crystal	system	method	remark	result
bare Ru(0001)	band of the antisymmetric Mo-O stretch of O bonded to Mo and Ru (one mode per cell) at the reacting site before the step MoO2Cl* → MoO2* + Cl* (earlier: MoO2Cl2 dissociates at its bond to Cl), 1.0 nm² cell	rev-vdW-DF2	such values missed their lab check in r2SCAN+rVV10	vibrational frequency in the harmonic approximation 736 cm⁻¹
OH-terminated α-cristobalite SiO<sub>2</sub>(101) with 4.9 single Si-OH groups per nm²	band of the antisymmetric Hf-N stretch of N bonded to two C and Hf (mixed with the rock of CH3 bonded to N; symmetric N-C stretch of CH3 bonded to N; one mode per cell) at the reacting site after the step Ge-O-H* + Hf(NMe2)4 → Ge-O-Hf(NMe2)3* + HNMe2 (earlier: GeCl4 binds at O-H and loses Cl as HCl, then H2O replaces the grafted group's Cl with OH, releasing HCl (three times)), cell area 1.6 nm²	rev-vdW-DF2	such values missed their lab check in r2SCAN+rVV10; the product may have lower forms	vibrational frequency in the harmonic approximation 528 cm⁻¹
alpha-GaN	Mg<sub>Ga</sub>-In<sub>Ga</sub> complex, charge -1, Cs symmetry, local vibrational mode: the 3rd highest of 3, in a phonon gap	HSE06 at r2SCAN's lattice	its lab check passed, but had no case like this	vibrational frequency in the harmonic approximation 365 cm⁻¹
hydroxylated m-HfO<sub>2</sub>(-111) surface (OH coverage: 2.3 nm⁻² terminal, 2.3 nm⁻² bridging)	band of the C-C stretch of CH3 bonded to C (mixed with the rock of CH3 bonded to C; the higher in wavenumber of 2 such; one mode per cell) at the reacting site after the step O-H* + Ru(EtCp)(dmpd) → O-Ru(EtCp)* + Hdmpd (dmpd = 2,4-dimethylpentadienyl), cell area 1.3 nm²	rev-vdW-DF2	such values missed their lab check in r2SCAN+rVV10; the product may have lower forms	vibrational frequency in the harmonic approximation 1050 cm⁻¹
bare Mo(110)	band of the rock of CH3 bonded to N (the 3rd highest in wavenumber of 4 such; one mode per cell) at the reacting site after the step SiMe3(NMe2) → SiMe3* + NMe2*, 1.1 nm² cell	PBEsol	such values missed their lab check in r2SCAN+rVV10; the product may have lower forms	vibrational frequency in the harmonic approximation 1026 cm⁻¹
amorphous InGaZnO<sub>4</sub> surface model (OH coverage = 6.9 nm⁻²)	gain peak (mostly the O-H stretch of OH bonded to Ga) in the infrared difference spectrum (after less before, reacting groups only, field normal to the surface, 20 cm-1 line width) of the step O-H* + SiMe3(NMe2) → O-SiMe3* + HNMe2, cell area 1.2 nm²	r2SCAN+rVV10	such values missed their lab check in r2SCAN+rVV10; one small patch, and a learned potential made the glass; the product may have lower forms	vibrational frequency in the harmonic approximation 3793 cm⁻¹
clean Si(001)-2×1	band of the antisymmetric Si-C stretch of C bonded to four Si (mixed with the rock of SiH3 bonded to C; one mode per cell) at the reacting site after the step SiH4(g) → SiH3* + H* (at the two atoms of one dimer (bare Si and bare C)), 2.4 nm² cell	rev-vdW-DF2	another conformer than in r2SCAN+rVV10; the product may have lower forms	vibrational frequency in the harmonic approximation 698 cm⁻¹
β-Si<sub>3</sub>N<sub>4</sub>(0001) with surface densities of 6.0 nm⁻² for NH<sub>2</sub> and 6.0 nm⁻² for NH	band of the C-C stretch of CH3 bonded to C (mixed with the antisymmetric Si-N stretch of NH bonded to two Si; the higher in wavenumber of 2 such; one mode per cell) at the reacting site after the step Ru(dmbd)(CO)3 → Ru(dmbd)(CO)2* + CO (dmbd = 2,3-dimethylbutadiene), cell area 1.5 nm²	rev-vdW-DF2	such values missed their lab check in r2SCAN+rVV10; the product may have lower forms	vibrational frequency in the harmonic approximation 902 cm⁻¹
AlN(10-10) fully covered with Al–NH<sub>2</sub> and N–H groups (one adsorbate per top-layer Al or N)	band of the scissor of NH2 bonded to Al and Hf (one mode per cell) at the reacting site after the step N-H* + N-Hf(NH2)3* → (N)2Hf(NH2)2* + NH3 (earlier: HfCl4 binds at N-H and loses Cl as HCl, then NH3 replaces the grafted group's Cl with NH2, releasing HCl (three times)), cell area 0.9 nm²	PBEsol	the product may have lower forms	vibrational frequency in the harmonic approximation 1391 cm⁻¹
bare aluminum (111) substrate	band of the rock of CH3 bonded to N (the 3rd highest in wavenumber of 3 such; one mode per cell) at the reacting site before the step SiMe3* → SiMe2* + Me* (earlier: SiMe3(NMe2) dissociates at its bond to NMe2), cell area 1.1 nm²	r2SCAN+rVV10	such values missed their lab check in r2SCAN+rVV10	vibrational frequency in the harmonic approximation 1097 cm⁻¹; harmonic freq. (deuterated, H → D) 838 cm⁻¹
Ge(100)-(2×1):H with one H bonded to each Ge of every dimer	band of the twist of CH2 bonded to C and N (one mode per cell) at the reacting site after the step Ge-H* + Hf(NEtMe)4 → Ge-NEtMe* + HfH(NEtMe)3, cell area 1.3 nm²	r2SCAN+rVV10	the product may have lower forms	vibrational frequency in the harmonic approximation 1324 cm⁻¹
hydroxylated hexagonal La<sub>2</sub>O<sub>3</sub>(0001) surface with 10.0 OH/nm²	band of the bend of OH bonded to three La (mixed with the Hf-O stretch of O bonded to Hf and three La; skeletal bend at La bonded to eight O; the 2nd highest in wavenumber of 3 such; one mode per cell) at the reacting site after the step O-HfCl3* + H2O → O-HfCl2(OH)* + HCl (earlier: HfCl4 binds at O-H and loses Cl as HCl), cell area 1.2 nm²	r2SCAN+rVV10	such values missed their lab check in r2SCAN+rVV10; one of several forms of this termination; the product may have lower forms; less sure, as it couples to atoms that were held	vibrational frequency in the harmonic approximation 648 cm⁻¹